First-principles data

## ordered LaGa<sub>0.5</sub>Al<sub>1.5</sub> (Pmm2)
r2SCAN results
density of states at the Fermi level: 0.51 per eV per atom

## C<sub>14</sub>H<sub>12</sub>BNO<sub>8</sub> (P-1)
HSE06 results
calculated direct band gap: 4.63 eV
calculated fundamental gap including spin–orbit effects: 4.60 eV

## double perovskite Sr<sub>2</sub>CuOsO<sub>6</sub>
r2SCAN+U results
V/N: 12 Å³ per atom

## Sr<sub>2</sub>Pd<sub>5</sub>Si<sub>3</sub> (Ibam)
r2SCAN results
avg. Bader charge (Sr): 1.42 e
avg. Bader charge (Pd): -0.84 e
avg. Bader charge (Si): 0.45 e

## Zr<sub>4</sub>InSn (P4/mcc)
r2SCAN results
V/N: 23 Å³ per atom

## CaLa<sub>3</sub>Ir<sub>2</sub> (Ibam)
r2SCAN results
density of states at the Fermi level: 0.62 per eV per atom

## Y2PdPt3Al4 (P-4m2)
r2SCAN results
imaginary dielectric function ε<sub>2</sub> (interband only) at 0.5 eV: 74
imaginary dielectric function ε<sub>2</sub> (interband only) at 0.75 eV: 56
imaginary dielectric function ε<sub>2</sub> (interband only) at 1 eV: 35
imaginary dielectric function ε<sub>2</sub> (interband only) at 1.25 eV: 25
imaginary dielectric function ε<sub>2</sub> (interband only) at 1.5 eV: 19
imaginary dielectric function ε<sub>2</sub> (interband only) at 2 eV: 13

## vanadium pentafluoride (P2<sub>1</sub>)
r2SCAN + spin-orbit coupling results
r2SCAN band gap with spin-orbit coupling: 3.40 eV